r2SCAN gives CsNbSBr4 in C2 (remark: without LO-TO splitting) a maximum zone-center phonon frequency (no LO-TO splitting) of 528 1/cm.
r2SCAN gives Cr5Ga in Cmmm a bulk modulus of 111 GPa.